[PBEsol+D3] orthorhombic La1 O9 P3 (C222₁), O-site N (site 4 of 5), 1 in 18 (remark: doubtful: it includes the strain energy of another functional's geometry): substitution energy = 4.93 eV
[GGA-PBEsol] rhombohedral Cr1 Cu1 S2 (R3m), S-site Te (4-fold site), 1 in 14: substitution energy = 1.59 eV
[GGA-PBEsol] monoclinic As3 Ga5 In1 P3 (Pm), P-site S (next to 3 Ga and 1 In), 1 in 6: substitution energy = 0.22 eV
[GGA-PBEsol] hexagonal Ga2 Th1 (P6/mmm), Ga-site Pb, under -0.75% of biaxial strain in the (0001) plane, 1 in 16: substitution energy = 1.82 eV
[DFT-LDA] cubic Al1 Cs1 O2 (Fd3̄m), Al-site Ge, 1 in 8: substitution energy = 6.05 eV
[AM05] GaTeCl, Si substituting for Ga in a sheet, 1 in 12 (remark: doubtful: it includes the strain energy of another functional's geometry): substitution energy = 1.68 eV
[GGA-PBEsol] rhombohedral Al1 In1 O6 Sc1 Y1 (R3), Al-site Sn, 1 in 4: substitution energy = 5.22 eV
[PET-OMAD-S (machine-learned potential)] D022 ZrAl₃ (I4/mmm), Al-site Cd (site 2 of 2), 1 in 27: substitution energy = 0.76 eV
[PBE+D3] trigonal ordered Ge₀.₅Si₀.₅C (P3m1), C-site As (next to 3 Si), 1 in 18 (remark: doubtful: it includes the strain energy of another functional's geometry): substitution energy = 1.77 eV
[PET-MAD-S 1.6 (machine-learned potential)] rhombohedral Cd5 F5 Li1 O3 (R3m), Cd-site Ga (next to 1 F and 3 O), 1 in 10: substitution energy = -1.76 eV
[GGA-PBEsol] Heusler MnFe2Al (Fm-3m), Mo substituting for Fe, 1 in 16 (remark: not the ground state): substitution energy = 1.34 eV
[GGA-PBEsol] tetragonal Al3 Ru2 (I4/mmm), Al-site Zn (next to 6 Al and 8 Ru), 1 in 15: substitution energy = 1.42 eV
[r²SCAN] trigonal As5 Ga6 P1 (P3m1), Ga-site Zn (site 1 of 6), 1 in 18: substitution energy = 0.76 eV
[PBE+D3(BJ)] hexagonal Mo1 S4 Sn1 (P6̄m2), Mo-site Nb, 1 in 4: substitution energy = -1.17 eV
[PET-OMat-S (machine-learned potential)] L21 LuAu₂In, In-site Al, 1 in 8: substitution energy = -0.31 eV
[GGA-PBEsol] SnGe6Pb (P3m1), Bi substituting for Ge (site 4 of 6), 1 in 24 (remark: doubtful: it includes the strain energy of another functional's geometry): substitution energy = 0.67 eV